{"formula": "Tb2Pd2In", "sg": "P4/mbm", "xc": "DFT (r2SCAN)", "absorptive part of the interband relative permittivity at 3 eV": 12, "absorptive part of the interband relative permittivity at 5 eV": 5.5}